Task: estimate the r2SCAN+SOC result for Ta substituting for Y (site 1 of 3) in Y5Ag (P4/mmm) (1 in 20).
Answer: density of states within about 0.4 eV of the Fermi level 1.296 states/eV per atom

Q: What does GGA-PBEsol give for a (110) film of Ca3Ga4Si2 (about 8 Å thick (on the ordered crystal's own axes))?
A: The work function is 4.02 eV.